PbAl2TiO6 (space group I-42m) (at 5 GPa) was studied in DFT (PBE), where its volume equals 10 Å³ per atom.
hexagonal Nb1 S1 Se1 (space group P-6m2) was studied in PBE+D3(BJ), where its volume equals 20 Å³ per atom.
trigonal Ag1 Au1 In2 Pd2 (space group P3m1) ((11-20) plane strained biaxially by +1.6%) was studied in DFT (PBEsol), where its volume equals 17 Å³ per atom.
hexagonal P1 Ti2 (space group P-62m) was studied in PW91, where its volume equals 15 Å³ per atom.
trigonal Al2 In1 N6 Sc3 (space group P3m1) was studied in DFT (LDA), where its volume equals 13 Å³ per atom.
Within DFT (r2SCAN), monoclinic O9 Pb3 Sn1 Ti2 (space group Pm) ((001) plane strained biaxially by +1.5%) is found to have a volume of 13 Å³ per atom.
AlBN2 (space group P3m1) (-4.5% biaxial strain in the (0001) plane) was studied in DFT (PBEsol), where its volume equals 8 Å³ per atom.
Within SevenNet-0+D3(BJ) (machine-learned potential), monoclinic Al2 B3 Ga1 N6 (space group Cm) (-1.5% axial strain in the [100] direction) is found to have a volume of 8 Å³ per atom.